With r2SCAN+rVV10, we obtain for Pmn21 Cu2MgSiSe4(010) on I-42d CuPN2(110) a work of separation of 0.741 J/m², a shortest distance across of 1.94 Å and an interface dipole of -0.395 eV.
With r2SCAN+rVV10, we obtain for F-43m indium phosphide (110)/Pbam lead zirconate (100), coincidence cell 2 a work of separation of 0.677 J/m², a shortest distance across of 2.20 Å and an interface dipole of 0.642 eV.
With r2SCAN+rVV10, we obtain for R-3 calcium stannate (0001)/P4/nmm calcium hydride iodide (001) a work of separation of 0.271 J/m², a shortest distance across of 3.33 Å and an interface dipole of -0.313 eV.
Calculations on Cmcm silver copper sulfide (100)/R-3m sodium yttrium sulfide (0001), coincidence cell 2 with r2SCAN+rVV10 yield a work of separation of 0.545 J/m², a shortest distance across of 2.59 Å and an interface dipole of 2.35 eV.
With r2SCAN+rVV10, we obtain for P6_3/mmc magnesium(0001)/P-42_1c tetrapalladium sulfide (100) a work of separation of 3.32 J/m², a shortest distance across of 2.49 Å and a contact potential of -0.997 eV.
With r2SCAN+rVV10, we obtain for Pna2_1 bismuth indate (100)/F-43m gallium arsenide (110) a work of separation of 1.25 J/m², a shortest distance across of 1.89 Å and an interface dipole of -0.336 eV.
Calculations on P4/nmm lithium hydroxide (001)/P4/nmm lanthanum copper oxysulfide (001) with r2SCAN+rVV10 yield a work of separation of 0.499 J/m², a shortest distance across of 2.11 Å and an interface dipole of -1.95 eV.
Calculations on R-3m nickel bromide (0001)/Cmcm BaPdS2(110) with r2SCAN+rVV10 yield a work of separation of 0.336 J/m², a shortest distance across of 3.59 Å and an interface dipole of 1.41 eV.
Calculations on I-43d bismuth germanate (100)/C2/c bismuth vanadate (010) with r2SCAN+rVV10 yield a work of separation of 0.814 J/m², a shortest distance across of 1.78 Å and an interface dipole of -0.355 eV.
With r2SCAN+rVV10, we obtain for Pm-3m LaZn(100)/P6_3/mmc trititanium aluminide (10-10) a work of separation of 3.02 J/m², a shortest distance across of 2.52 Å and a contact potential of 0.477 eV.
With r2SCAN+rVV10, we obtain for F-43m aluminum arsenide (110)/I4/m barium calcium tungstate (101), coincidence cell 4 a work of separation of 1.05 J/m², a shortest distance across of 1.71 Å and an interface dipole of 3.39 eV.
With r2SCAN+rVV10, we obtain for Fm-3m Ag(111) on Pnma GdGaO3(100) (remark: this method failed a lab check: work of separation) a work of separation of 0.967 J/m².
With r2SCAN+rVV10, we obtain for R-3c aluminum fluoride (10-11)/R-3 zinc hexafluorostannate (01-12) a work of separation of 0.932 J/m², a shortest distance across of 1.73 Å and an interface dipole of 1.47 eV.
With r2SCAN+rVV10, we obtain for Fm-3m platinum(111)/Imma BaAg2(121), coincidence cell 3 a work of separation of 2.68 J/m², a shortest distance across of 2.62 Å and a contact potential of 3.25 eV.
Calculations on Im-3m V(100) on Fm-3m Ir2P(100) with r2SCAN+rVV10 yield a work of separation of 6.39 J/m², a shortest distance across of 2.42 Å and a contact potential of -1.07 eV.
With r2SCAN+rVV10, we obtain for P6_3/mmc Ti2AlC(0001)/Pm-3m TiRu(110) a work of separation of 4.72 J/m², a shortest distance across of 2.51 Å and a contact potential of 0.193 eV.
With r2SCAN+rVV10, we obtain for I4/mmm diplatinum silicide (100)/P6_3/mmc copper aluminum oxide (10-10) (remark: this method failed a lab check: work of separation) a work of separation of 1.18 J/m².
Calculations on R-3m thallium antimony telluride (10-11)/I-42d copper indium diselenide (110) with r2SCAN+rVV10 yield a work of separation of 0.357 J/m², a shortest distance across of 2.60 Å and an interface dipole of -0.344 eV.
With r2SCAN+rVV10, we obtain for nickel monoaluminide (110) on top of TaN-terminated tantalum nitride (11−21) (ε-TaN structure) a work of separation of 2.91 J/m², a work of adhesion (at most twice the metal's surface energy) of 2.91 J/m², a contact angle of 62.8 degrees and a spacing of 2.08 Å.
With r2SCAN+rVV10, we obtain for Pnnm FeAs2(010) on Pnma GeS(100) a work of separation of 0.420 J/m², a shortest distance across of 2.81 Å and an interface dipole of 0.344 eV.
Calculations on P4/mmm TiAl(101) on Fm-3m Ag(111) with r2SCAN+rVV10 yield a work of separation of 2.82 J/m², a shortest distance across of 2.77 Å and a contact potential of -0.0486 eV.
Calculations on I4/mmm titanium trialuminide (001)/Fm-3m lanthanum dihydride (110), coincidence cell 4 with r2SCAN+rVV10 yield a work of separation of 1.90 J/m², a shortest distance across of 1.97 Å and a contact potential of 2.54 eV.
Calculations on Fm-3m lanthanum monoselenide (100)/Fm-3m lead sulfide (100) with r2SCAN+rVV10 (remark: this method failed a lab check: work of separation) yield a work of separation of 1.06 J/m².
With r2SCAN+rVV10, we obtain for Fm-3m praseodymium dihydride (111)/P6_3/mmc niobium gallium carbide (0001), coincidence cell 2 a work of separation of 2.42 J/m², a shortest distance across of 1.92 Å and a contact potential of -2.06 eV.